Task: estimate the r²SCAN+rVV10 result for a neutral Bi antisite on the Sb site ($\mathrm{Bi_{Sb}}$) (site 2 of 3) in triclinic BiSb$_{3}$Se$_{2}$Te$_{4}$ in P1 (simulation box of 30 atoms) (remark: doubtful: the k-points may have missed a band edge, or a crossing of bands).
Answer: computed highest occupied to lowest unoccupied eigenvalue gap 0.096 eV

Q: What does DFT-PBE give for a neutral O interstitial in In3P2As in I-4m2 (30-atom cell)?
A: The computed highest occupied to lowest unoccupied eigenvalue gap is 0.162 eV.

Q: What does DFT-PBEsol give for a Si-on-In substitution ($\mathrm{Si_{In}}$) (site 6 of 6) in triclinic In$_{3}$As$_{2}$Sb in P1 (on 1 of 12 sublattice sites)?
A: The computed highest occupied to lowest unoccupied eigenvalue gap is 0.000 eV.

Task: estimate the DFT-HSE06 result for a neutral Sn antisite on the Ge site ($\mathrm{Sn_{Ge}}$) (next to 4 Si) in trigonal SnSi$_{2}$CGe$_{2}$ in P3m1 (simulation box of 24 atoms).
Answer: computed highest occupied to lowest unoccupied eigenvalue gap 0.154 eV

Task: estimate the revPBE+D3(BJ) result for a Ge-on-In substitution ($\mathrm{Ge_{In}}$) in tetragonal InBP$_{2}$ in P$\bar{4}$m2 (on 1 of 8 sublattice sites).
Answer: computed highest occupied to lowest unoccupied eigenvalue gap 0.000 eV

Task: estimate the DFT-HSE06 result for a neutral As vacancy in Al6As2PSb3 in P31m (36-atom cell) (remark: doubtful: the step to a band edge, which was taken from another method's bands, may not hold here).
Answer: computed highest occupied to lowest unoccupied eigenvalue gap 0.000 eV

Q: What does DFT-HSE06 give for a neutral Cr antisite on the Pb site ($\mathrm{Cr_{Pb}}$) (5-fold site) in phoenicochroite (CrPb$_{2}$O$_{5}$) (simulation box of 32 atoms)?
A: The computed highest occupied to lowest unoccupied eigenvalue gap is 1.955 eV, the total spin magnetic moment of the cell is 4 μB and the highest spin moment of any atom is 2.388 μB.

Q: What does vdW-DF-C09 give for Si substituting for Sb (site 3 of 3) in BiSb3Te6 in Cm (1 in 9)?
A: The computed highest occupied to lowest unoccupied eigenvalue gap is 0.000 eV.

Task: estimate the DFT (LDA) result for a neutral vacancy on the W sublattice ($\mathrm{V_{W}}$) in hexagonal WMoS$_{2}$Se$_{2}$ in P$\bar{6}$m2 (simulation box of 24 atoms).
Answer: computed highest occupied to lowest unoccupied eigenvalue gap 0.000 eV

Task: estimate the PBE+D3(BJ) result for a S-on-Se substitution ($\mathrm{S_{Se}}$) (site 3 of 4) in triclinic Bi$_{3}$Sb$_{3}$Se$_{4}$Te$_{5}$ in P1 (on 1 of 8 sublattice sites).
Answer: computed highest occupied to lowest unoccupied eigenvalue gap 0.074 eV

Q: What does PBE0@PBE give for a neutral native Si interstitial ($\mathrm{Si_{i}}$) in beta-trisilicon tetranitride in P6$_{3}$/m (simulation box of 28 atoms)?
A: The computed highest occupied to lowest unoccupied eigenvalue gap is 2.583 eV.

Q: What does DFT-HSE06 give for a P substitutional ($\mathrm{P_{C}}$) in a sheet of carbon (on 1 of 32 sublattice sites)?
A: The computed highest occupied to lowest unoccupied eigenvalue gap is 0.780 eV, the total spin magnetic moment of the cell is 1 μB and the highest spin moment of any atom is 0.109 μB.

Q: What does PBE0 give for a neutral S antisite on the Cl site ($\mathrm{S_{Cl}}$) in demicheleite-(Cl) (bismuth sulfide chloride) (simulation box of 24 atoms)?
A: The computed highest occupied to lowest unoccupied eigenvalue gap is 1.823 eV, the total spin magnetic moment of the cell is 1 μB and the highest spin moment of any atom is 0.502 μB.

Task: estimate the PBE+D3 result for monoclinic In$_{2}$GaSb$_{3}$ in Cm.
Answer: computed highest occupied to lowest unoccupied eigenvalue gap 0.094 eV

Q: What does GFN1-xTB (tight binding) give for P substituting for Ge in SiGe in P-6m2 (6.25% P)?
A: The computed highest occupied to lowest unoccupied eigenvalue gap is 0.000 eV.

Task: estimate the LDA+U result for Bi substituting for Sn in HfSnS2Se2 in P3m1 (1 in 4).
Answer: computed highest occupied to lowest unoccupied eigenvalue gap 0.000 eV

Q: What does RPBE give for a Bi-on-Se substitution ($\mathrm{Bi_{Se}}$) (next to 1 Cd and 3 Hg) in orthorhombic CdHgSe$_{2}$ in Pmn2$_{1}$ (doped with 12.5% bismuth)?
A: The computed highest occupied to lowest unoccupied eigenvalue gap is 0.000 eV.

Q: What does HSE06@PBE give for a neutral vacancy on the N sublattice ($\mathrm{V_{N}}$) (site 2 of 2) in monoclinic Si$_{4}$N$_{4}$SO in Cm (simulation box of 30 atoms) (remark: doubtful)?
A: The computed highest occupied to lowest unoccupied eigenvalue gap is 1.001 eV and the total spin magnetic moment of the cell is 0.999 μB.

Task: estimate the DFT-PBEsol result for Fe substituting for Zr in cubic BaZrO3 in Pm-3m (14.3% Fe).
Answer: computed highest occupied to lowest unoccupied eigenvalue gap 0.000 eV

Task: estimate the SCAN result for a neutral vacancy on the Sb sublattice ($\mathrm{V_{Sb}}$) (next to 1 Al and 3 Ga) in orthorhombic Ga$_{2}$Al$_{3}$Sb$_{5}$ in Imm2 (simulation box of 30 atoms).
Answer: computed highest occupied to lowest unoccupied eigenvalue gap 0.000 eV

Q: What does revTPSS give for a Te-on-As substitution ($\mathrm{Te_{As}}$) (site 3 of 5) in rhombohedral In$_{4}$GaAs$_{5}$ in R3m (on 1 of 20 sublattice sites)?
A: The computed highest occupied to lowest unoccupied eigenvalue gap is 0.000 eV.

Q: What does revTPSS give for orthorhombic In$_{2}$GaAsSb$_{2}$ in Imm2?
A: The computed highest occupied to lowest unoccupied eigenvalue gap is 0.000 eV.

Q: What does PW91 give for N substituting for O (site 2 of 4) in K5NaSb2O8 in P2 (12.5% N)?
A: The computed highest occupied to lowest unoccupied eigenvalue gap is 0.840 eV.

Task: estimate the AM05 result for a neutral vacancy on the Si sublattice ($\mathrm{V_{Si}}$) (next to 4 Si) in cubic SnSi$_{7}$ in P$\bar{4}$3m (simulation box of 32 atoms).
Answer: computed highest occupied to lowest unoccupied eigenvalue gap 0.000 eV

Task: estimate the DFT-PBE result for the neutral Cu interstitial ($\mathrm{Cu_{i}}$) in monoclinic Ga$_{3}$AlP$_{2}$Sb$_{2}$ in Cm (simulation box of 32 atoms).
Answer: computed highest occupied to lowest unoccupied eigenvalue gap 0.000 eV

Task: estimate the SCAN result for a neutral Tl interstitial in TlVC2 in R3m (28-atom cell).
Answer: computed highest occupied to lowest unoccupied eigenvalue gap 0.000 eV

Task: estimate the DFT-HSE06 result for monoclinic Hf$_{3}$ZrSe$_{6}$Te$_{2}$ in Pm.
Answer: computed highest occupied to lowest unoccupied eigenvalue gap 0.116 eV

Q: What does optB88-vdW give for a neutral Se-on-Pb antisite in rock-salt PbSe in Fm-3m (32-atom cell)?
A: The computed highest occupied to lowest unoccupied eigenvalue gap is 0.000 eV.

Task: estimate the DFT-PBE result for a neutral vacancy on the Ru sublattice ($\mathrm{V_{Ru}}$) in orthorhombic ZrRuO$_{4}$ in Cmmm (simulation box of 24 atoms) (remark: doubtful: the moment doesn't fit the electron count, so bands are partly filled on this k-mesh).
Answer: computed highest occupied to lowest unoccupied eigenvalue gap 0.000 eV

Task: estimate the DFT-r2SCAN result for a neutral vacancy on the Si sublattice ($\mathrm{V_{Si}}$) (site 3 of 3) in orthorhombic SiSn in Imm2 (simulation box of 30 atoms).
Answer: computed highest occupied to lowest unoccupied eigenvalue gap 0.000 eV

Task: estimate the HSEsol result for trigonal Cd$_{2}$Hg$_{3}$ZnTe$_{6}$ in P3m1.
Answer: computed highest occupied to lowest unoccupied eigenvalue gap 0.329 eV

Q: What does DFT-PBEsol give for orthorhombic Cd$_{2}$HgSeTe$_{2}$ in Imm2?
A: The computed highest occupied to lowest unoccupied eigenvalue gap is 0.000 eV.